DFT results

GLLB-SC run on zinc-blende germanium carbide finished: effective mass of electrons = 0.33 m0